According to PBEsol, a nanosheet of germanium carbide (GeC) (uniaxial strain of -0.8% parallel to the shortest primitive vector) has a min. optical phonon freq. at Γ (imag. as negative) of 283.1 cm⁻¹. At the MACE-MPA-0 (machine-learned potential) level, Nb3VC2 (P3m1) (+4.5% shear strain between [1-100] and [11-20]) shows a min. optical phonon freq. at Γ (imag. as negative) of 58.43 cm⁻¹. According to LDA, SnSbBr (P3m1) has a min. optical phonon freq. at Γ (imag. as negative) of 48.27 cm⁻¹. At the SevenNet-0 (machine-learned potential) level, HfCoPtSi2 (I-4m2) shows a min. optical phonon freq. at Γ (imag. as negative) of 80.21 cm⁻¹.